RbKAu2Se2 in Amm2, orthorhombic | DFT-PBEsol | maximum zone-centre phonon frequency ω_max of the modelled cell: 235.5 cm-1
BaSrPb2Sb2O in Imm2, orthorhombic | SevenNet-0 (machine-learned potential) | maximum zone-centre phonon frequency ω_max of the modelled cell: 257.8 cm-1
KAlO2 in I-42d, tetragonal | DFT-PBEsol | maximum zone-centre phonon frequency ω_max of the modelled cell: 832.0 cm-1
HfCl2IBr in Pc, monoclinic | HSE06+D3 | maximum zone-centre phonon frequency ω_max of the modelled cell: 296.8 cm-1 | enthalpy of mixing ΔH_mix from the P2/c end members HfCl2Br2 and HfCl2I2: 2.118 meV atom⁻¹
MnSe in I-4m2, tetragonal | DFT (LDA) | maximum zone-centre phonon frequency ω_max of the modelled cell: 242.6 cm-1 | largest atomic spin magnetic moment: 4.360 μB
Sn3Pb2SeTe4 in C2/m, monoclinic | DFT-PBEsol (remark: doubtful: differences from other cells or methods may come from unequal k-meshes, smearings or other settings) | maximum zone-centre phonon frequency ω_max of the modelled cell: 120.5 cm-1
ordered Ge0.5Si2.5C in I-4, tetragonal | SevenNet-0 (machine-learned potential) | maximum zone-centre phonon frequency ω_max of the modelled cell: 637.8 cm-1 | enthalpy of mixing ΔH_mix from the I-42m end members Ge3Si5 and C3Si5: 129.1 meV atom⁻¹
SrFe2O6 in P-31m, trigonal | AM05 (remark: not the ground state) | maximum zone-centre phonon frequency ω_max of the modelled cell: 663.2 cm-1 | largest atomic spin magnetic moment: 2.235 μB
Cs3Rb3Zn2HgTe3 in Imm2, orthorhombic | DFT-r2SCAN | maximum zone-centre phonon frequency ω_max of the modelled cell: 79.30 cm-1 | enthalpy of mixing ΔH_mix from the F-43m end members CsRbHgTe and CsRbZnTe: 0.002 meV atom⁻¹
Sr3VAsO8 in R3m, rhombohedral | DFT-PBEsol | maximum zone-centre phonon frequency ω_max of the modelled cell: 885.1 cm-1
Ti3Ta2NbW3Al3 in Imm2, orthorhombic | DFT-PBEsol (remark: doubtful: differences from other cells or methods may come from unequal k-meshes, smearings or other settings) | maximum zone-centre phonon frequency ω_max of the modelled cell: 341.8 cm-1
Mg4VPAs6 in Cm | DFT-r2SCAN | maximum zone-centre phonon frequency ω_max of the modelled cell: 389.4 cm-1 | enthalpy of mixing ΔH_mix from the Cmc21 end members Mg2PAs3 and Mg2VAs3: 2.102 meV atom⁻¹
CaMgSe2 in P4/mmm, tetragonal | DFT-PBEsol | maximum zone-centre phonon frequency ω_max of the modelled cell: 240.9 cm-1 | enthalpy of mixing ΔH_mix from the Fm-3m end members MgSe and CaSe: 57.48 meV atom⁻¹
CaFeOS in P21, +2.4% biaxial strain in the (100) plane | PET-OMat-S+D3(BJ) (machine-learned potential) | maximum zone-centre phonon frequency ω_max of the modelled cell: 525.9 cm-1 | elastic strain energy: 8.403 meV atom⁻¹ | avg. in-plane stress (+ = tension): 3.042 GPa
TiAs2O6Cl2 in P-3, trigonal | rVV10 | maximum zone-centre phonon frequency ω_max of the modelled cell: 869.8 cm-1
ZnAt2 in C2/c, monoclinic | rVV10 (remark: doubtful: it relaxed to a cell whose proportions differ from the given one's by over 8%) | maximum zone-centre phonon frequency ω_max of the modelled cell: 172.8 cm-1
ordered GaBr0.5Cl0.5 in Amm2, orthorhombic | DFT (LDA) (remark: doubtful: it relaxed to a cell whose proportions differ from the given one's by over 8%) | maximum zone-centre phonon frequency ω_max of the modelled cell: 319.2 cm-1
MgGeZn2S2O2 in Pmm2, orthorhombic | DFT-HSE06 | maximum zone-centre phonon frequency ω_max of the modelled cell: 529.5 cm-1
BaSrLuBiO6 in F-43m, cubic | SevenNet-l3i5+D3(BJ) (machine-learned potential) | maximum zone-centre phonon frequency ω_max of the modelled cell: 732.9 cm-1
GaAl4PN4 in P1, triclinic | DFT-r2SCAN | maximum zone-centre phonon frequency ω_max of the modelled cell: 684.2 cm-1 | enthalpy of mixing ΔH_mix from the I-4 end members GaAl4P5 and GaAl4N5: 151.9 meV atom⁻¹
Mg3Hf3Ir3In2Ga in Imm2, orthorhombic | DFT-HSE06 | maximum zone-centre phonon frequency ω_max of the modelled cell: 325.8 cm-1 | enthalpy of mixing ΔH_mix from the F-43m end members MgHfIrIn and MgHfIrGa: 2.269 meV atom⁻¹
NiPtAl4 in P4/mmm, tetragonal | HISS (remark: doubtful) | maximum zone-centre phonon frequency ω_max of the modelled cell: 360.6 cm-1
YRhNiIn in Imm2, orthorhombic | SevenNet-l3i5 (machine-learned potential) | maximum zone-centre phonon frequency ω_max of the modelled cell: 170.0 cm-1
RaAl2Br6 in R3 | r2SCAN+D3(BJ) | maximum zone-centre phonon frequency ω_max of the modelled cell: 457.0 cm-1